Computed values

* ordered MoTa0.5Nb1.5AlC3 in #6: DFT (PBEsol) density of states within about 0.4 eV of the Fermi level 0.361 states/eV per atom, energy of mixing from MoNb2AlC3 and MoTa2AlC3 in the R3m structure -4.748 meV/atom
* NiCr2O4 in I41/amd, Pt substituting for Ni, 1 in 4: DFT (r2SCAN) density of states within about 0.4 eV of the Fermi level 0.235 states/eV per atom, spin polarisation near the Fermi level -24.94 %, net spin moment of the cell 27.65 μB, largest spin moment on one atom 2.566 μB
* Nb4TaCN4 in #107: r²SCAN-L (remark: doubtful: the average over energy may be far from the value at the Fermi level itself, and can even change the other way) density of states within about 0.4 eV of the Fermi level 0.398 states/eV per atom
* NbRb2Cl6 in #225, vanadium atom occupying a Nb lattice site, 1 in 4: DFT (PBEsol) density of states within about 0.4 eV of the Fermi level 0.479 states/eV per atom, spin polarisation near the Fermi level 73.40 %, net spin moment of the cell 4 μB, largest spin moment on one atom 1.654 μB
* PtTe in #166, point defect Ir_Pt, 1 in 14: MS-B86bl density of states within about 0.4 eV of the Fermi level 0.455 states/eV per atom
* CuKFCl2 in #140, point defect Br_Cl, 1 in 12: hybrid DFT (HSE06) density of states within about 0.4 eV of the Fermi level 0.152 states/eV per atom
* ordered Ta0.5Nb0.5C in #10: DFT (r2SCAN) density of states within about 0.4 eV of the Fermi level 0.321 states/eV per atom
* Zn3Cu2AuHf3 in #157, point defect Zr_Hf, 1 in 9: hybrid DFT (HSE06) density of states within about 0.4 eV of the Fermi level 0.472 states/eV per atom
* In2Ca in #194: DFT (r2SCAN) density of states within about 0.4 eV of the Fermi level 0.147 states/eV per atom
* BaPtBiO6 in P312, neutral O interstitial, 27-atom cell: DFT (PBEsol) density of states within about 0.4 eV of the Fermi level 0.566 states/eV per atom
* InB4N4P in #160, neutral point defect V_B (site 1 of 4), 40-atom cell: hybrid DFT (HSE06) density of states within about 0.4 eV of the Fermi level 0.117 states/eV per atom
* In2Au2Ni3 in #166: DFT (LDA) density of states within about 0.4 eV of the Fermi level 0.594 states/eV per atom
* Al6Ni2Co3Rh in #69: hybrid DFT (HSE06) density of states within about 0.4 eV of the Fermi level 0.214 states/eV per atom, spin polarisation near the Fermi level 16.45 %, largest spin moment on one atom 1.425 μB
* inverse Heusler CoFe2Si in #216, point defect Ni_Co, 1 in 8: HSE03 (remark: doubtful: the cells may be in different spin or electronic states, so their differences needn't come from the stated change) density of states within about 0.4 eV of the Fermi level 0.334 states/eV per atom, spin polarisation near the Fermi level -21.23 %, net spin moment of the cell 49.97 μB
* ordered AlAs0.5Sb0.5 in #166, point defect Sn_Sb, 1 in 13: hybrid DFT (HSE06) density of states within about 0.4 eV of the Fermi level 0.273 states/eV per atom
* AlPt2CaGe in #129, point defect Pb_Al, 10% Pb: hybrid DFT (HSE06) density of states within about 0.4 eV of the Fermi level 0.437 states/eV per atom
* Nb2TaCN2 in #156, point defect Se_C (site 1 of 2), 1 in 8: hybrid DFT (HSE06) density of states within about 0.4 eV of the Fermi level 0.243 states/eV per atom
* Au2Cu2Sn3Bi in P3m1, neutral Cu-on-Au antisite (next to 3 Bi, 2 Cu and 3 Sn), 32-atom cell: HISS density of states within about 0.4 eV of the Fermi level 0.355 states/eV per atom
* Ni2PdPt2Fe5 in #99: DFT (r2SCAN) density of states within about 0.4 eV of the Fermi level 0.694 states/eV per atom, spin polarisation near the Fermi level -59.64 %, largest spin moment on one atom 3.184 μB
* Fe3Ni5 in Cmmm, Cu substituting for Fe (next to 4 Fe and 8 Ni), 1 in 12: DFT (PBEsol) density of states within about 0.4 eV of the Fermi level 0.861 states/eV per atom, spin polarisation near the Fermi level -52.69 %, net spin moment of the cell 42.3 μB, largest spin moment on one atom 2.804 μB
* BiCoLa3 in #140: DFT (PBEsol) density of states within about 0.4 eV of the Fermi level 0.785 states/eV per atom
* Ta2NbVW2Mo2 in Cmcm: TM density of states within about 0.4 eV of the Fermi level 0.790 states/eV per atom
* Fe6Co2PtNi in P4mm: DFT (LDA) density of states within about 0.4 eV of the Fermi level 1.145 states/eV per atom, spin polarisation near the Fermi level -30.97 %, largest spin moment on one atom 2.638 μB
* ordered In0.25Ga0.5Al0.25As in #12: DFT (LDA) density of states within about 0.4 eV of the Fermi level 0.393 states/eV per atom
* La2AsTe in #59: DFT (r2SCAN) density of states within about 0.4 eV of the Fermi level 0.433 states/eV per atom, shear modulus (Hill average) 35.13 GPa, Young's modulus (Hill average) 88.74 GPa, Poisson's ratio (Hill average) 0.263, longitudinal speed of sound in a polycrystal 4.187 km/s, transverse speed of sound in a polycrystal 2.375 km/s
* In5ReLa in #123: rMS-RPBEl density of states within about 0.4 eV of the Fermi level 0.579 states/eV per atom
* Bi3GaAg3S8 in #166, neutral point defect Ga_Ag, 30-atom cell: DFT (r2SCAN) density of states within about 0.4 eV of the Fermi level 0.067 states/eV per atom
* L21 AlCo2Ta, point defect As_Co, 1 in 16: AM05 density of states within about 0.4 eV of the Fermi level 0.711 states/eV per atom, spin polarisation near the Fermi level -17.87 %, net spin moment of the cell 12.43 μB, largest spin moment on one atom 0.918 μB
* Mo2WNb in #123, neutral point defect Mo_W, 32-atom cell: hybrid DFT (HSE06) density of states within about 0.4 eV of the Fermi level 0.398 states/eV per atom
* Ag4TeSe5 in I4/m, S substituting for Se (next to 5 Ag and 1 Te), 1 in 15: r²SCAN+SOC density of states within about 0.4 eV of the Fermi level 0.460 states/eV per atom
* Bi2Te3-type In2Te3 in #166, point defect Sb_In, 1 in 14: HISS (remark: doubtful: the cells may differ in a second way, such as a distortion that only some of them made, so their differences needn't come from the stated change) density of states within about 0.4 eV of the Fermi level 0.034 states/eV per atom
* GaPt3Ba2 in #25, neutral point defect V_Ba (next to 4 Ga and 8 Pt), 24-atom cell: DFT (LDA) density of states within about 0.4 eV of the Fermi level 0.509 states/eV per atom